Simulation summary

Q: What does DFT-PBEsol give for Hf3GeSi2N8 (Pm)?
A: The hole effective mass (harmonic mean over directions) is 1.667 m0.